When MoO2Br2* + SiH3* → MoO2Br* + SiH3Br* on tetragonal MoSi2(112) (Si termination) is calculated with optB88-vdW//rev-vdW-DF2 (remark: the same calculation in rev-vdW-DF2 missed its lab check), the activation energy Ea (reference: reactants adsorbed separately) is 1.06 eV.

We ran rev-vdW-DF2 on the reaction Ti(N(CH3)2)2* + H* → Ti(N(CH3)2)* + HN(CH3)2* on Si-terminated C49-TiSi2(021) (axes a < c < b) (remark: this method missed its lab check; the saddle is only one stage's, and another may be higher; DFT didn't follow the whole path) and found that its activation energy Ea (reference: reactants adsorbed separately) is 1.51 eV.

When the reaction Ir(acac)* + O* → Ir(CH3C(O)CC(CH3)O)* + OH* on Ir(111) (acac: acetylacetonate) is calculated with optB88-vdW//rev-vdW-DF2 (remark: the same calculation in rev-vdW-DF2 missed its lab check), the activation energy Ea (reference: reactants adsorbed separately) is 0.93 eV.

When CoCl2* + BH2* → CoCl* + BH2Cl* on Co(0001) is calculated with r²SCAN+rVV10//rev-vdW-DF2 (remark: the same calculation in rev-vdW-DF2 missed its lab check; the saddle is only one stage's, and another may be higher; DFT didn't follow the whole path), the activation energy Ea (reference: reactants adsorbed separately) is 0.34 eV.

We ran rev-vdW-DF2 on the reaction cyclo[C(C(CH)(CH3))CHCHC(CH2)CHCH]* + O* → cyclo[C(C(C)(CH3))CHCHC(CH2)CHCH]* + OH* on Ru(10-11) (remark: this method missed its lab check) and found that its activation energy Ea (reference: reactants adsorbed separately) is 1.43 eV.

When the surface reaction WOCl4* + H* ⟶ WOCl3* + HCl* on the W(110) slab is calculated with optB88-vdW//rev-vdW-DF2 (remark: the same calculation in rev-vdW-DF2 missed its lab check; the barrier may be far too high, as the path may not begin at the reactant's lowest pose; only an estimate, as no saddle converged), the activation energy Ea (reference: reactants adsorbed separately) is 2.05 eV.

When MoF6* + SiH3* → MoF5* + SiH3F* on Mo(110) is calculated with RPBE//rev-vdW-DF2 (remark: an adsorbed state has a lower form, perhaps behind a barrier; only an estimate, as no saddle converged), the activation energy Ea (reference: reactants adsorbed separately) is 1.21 eV.

We ran RPBE//rev-vdW-DF2 on the Si2H6(a) + Cl(a) → SiH3SiH2(a) + HCl(a) step at the silicon-terminated (011) plane of PtSi (indexed with b < a < c) (remark: only an estimate, as no saddle converged) and found that its activation energy Ea (reference: reactants adsorbed separately) is 0.91 eV.

We ran RPBE//rev-vdW-DF2 on acac_ad + HCOOH_ad → Hacac_ad + HCOO_ad on the (111) surface of Rh (Hacac: acetylacetone (enol), acac: acetylacetonate) and found that its activation energy Ea (reference: reactants adsorbed separately) is 0.27 eV.

We ran RPBE//rev-vdW-DF2 on the elementary step H* + Ta(CH3CH(CH2)CH3)(CH3)3Cl* → CH3CH(CH3)CH3* + Ta(CH3)3Cl* on Al3Ta(110) (Al termination) (remark: a lower minimum lies just before the saddle) and found that its activation energy Ea (reference: reactants adsorbed separately) is 0.41 eV.

When the reaction Ir(Me-amd)* + H* → Ir* + HMe-amd* on Si-terminated IrSi(011) (axes b < a < c) (HMe-amd: N,N'-dimethylacetamidine, Me-amd: N,N'-dimethylacetamidinate) is calculated with rev-vdW-DF2 (remark: this method missed its lab check; the saddle is only one stage's, and another may be higher; a lower minimum lies just before the saddle; DFT didn't follow the whole path), the activation energy Ea (reference: reactants adsorbed separately) is 1.06 eV.

When the surface reaction Al(C2H5)3(ads) + NiCl2(ads) → Al(C2H5)3Cl(ads) + NiCl(ads) on Al/Ni-terminated NiAl(110) is calculated with r²SCAN+rVV10//rev-vdW-DF2 (remark: the same calculation in rev-vdW-DF2 missed its lab check; the saddle is only one stage's, and another may be higher; DFT didn't follow the whole path), the activation energy Ea (reference: reactants adsorbed separately) is 1.03 eV.